| Compound | System | Theory | Remark | ¹⁷O QCC (C_Q) [MHz] |
|---|---|---|---|---|
| glassy InGaZnO4 | O atom (bonded to 1 In and 3 Zn at 1.98 to 2.21 Å), defect-free quenched configuration #5 | HSE06 on r²SCAN geometries | such values missed their lab check; a learned potential made the glass | 4.27 |